## Pd7MnSb2Te2 in I4/mmm
DFT (r2SCAN) results
(ρλ)_max (worst transport axis): 38.4 ×10⁻¹⁶ Ω m²
current spin polarization: -5 %

## Ba6As2IBr3 in C2/m
r2SCAN+rVV10 results
nearest-neighbour bond length d(Ba–As): 3.15 Å
nearest-neighbour bond length d(Ba–Br): 3.28 Å
nearest-neighbour bond length d(Ba–I): 3.44 Å